crystal & space group & system & functional & result \\
\hline
NaLaTi2O6 & I-42m & -2.4% biaxial strain in the (001) plane & PBEsol & lowest optical phonon frequency at Γ (imaginary shown as negative) -105.3 1/cm; ⟨ε$_∞$⟩ 6.597; direction-averaged n(0) 2.568; birefringence Δn (n$_e$ − n$_o$) -0.029 \\
Ga2PAs & Pmn21 & - & PBEsol & lowest optical phonon frequency at Γ (imaginary shown as negative) 71.46 1/cm \\
RbSnBr2I & P4/mmm & - & PBE+SOC & lowest optical phonon frequency at Γ (imaginary shown as negative) -33.23 1/cm \\
MgSrBaTeO$_6$ & F$\bar{4}$3m & - & PBEsol & lowest optical phonon frequency at Γ (imaginary shown as negative) -45.49 1/cm; ⟨ε$_∞$⟩ 3.920; direction-averaged n(0) 1.980; birefringence Δn (n$_e$ − n$_o$) 0.000 \\